r²SCAN+U predicts that AlMnLiF7 (Cc, no. 9) has a ΔEf of -3.3 eV atom⁻¹.
DFT-r2SCAN predicts that TcZnCu2O6 (P1, no. 1) has a ΔEf of -1.2 eV atom⁻¹.